| crystal | symmetry | method | result |
|---|---|---|---|
| BiAsO3 | P213 | a calculation of effective masses (r²SCAN on HSE06's structure, without spin-orbit coupling) | splitting between the top two valence bands at the VBM 0.05 eV |
| MgSeO4 | Cmcm | a calculation of effective masses (r²SCAN on HSE06's structure, without spin-orbit coupling) | splitting between the top two valence bands at the VBM 0.65 eV |
| lutetium stannate (Lu2Sn2O7) | Imma | a calculation of effective masses (r²SCAN on HSE06's structure, without spin-orbit coupling) | splitting between the top two valence bands at the VBM 0.36 eV |
| Ge3W4S11 | P-3 | r²SCAN+rVV10 | splitting between the top two valence bands at the VBM 0.70 eV; minimum splitting between the top two valence bands near the VBM 0.43 eV; magnitude of the exchange splitting of the valence band edge 0.00 eV |
| Sr2H2O | P-3m1 | a calculation of effective masses (r²SCAN on HSE06's structure, without spin-orbit coupling) | splitting between the top two valence bands at the VBM 1.56 eV |
| calcium pyroarsenate (Ca2As2O7) | Imma | a calculation of effective masses (r²SCAN on HSE06's structure, without spin-orbit coupling) | splitting between the top two valence bands at the VBM 0.37 eV |
| KTl3Cu4O4 | C2 | r²SCAN+U | splitting between the top two valence bands at the VBM 0.21 eV; minimum splitting between the top two valence bands near the VBM 0.06 eV; magnitude of the exchange splitting of the valence band edge 0.00 eV |
| PbHf3O8 | P-4m2 | a calculation of effective masses (r²SCAN on HSE06's structure, without spin-orbit coupling) | splitting between the top two valence bands at the VBM 0.16 eV |
| Ta9VO25 | I-4 | a calculation of effective masses (r²SCAN on HSE06's structure, without spin-orbit coupling) | splitting between the top two valence bands at the VBM 0.14 eV |
| Pb2OF2 | P42/nmc | a calculation of effective masses (r²SCAN on HSE06's structure, without spin-orbit coupling) | splitting between the top two valence bands at the VBM 0.00 eV |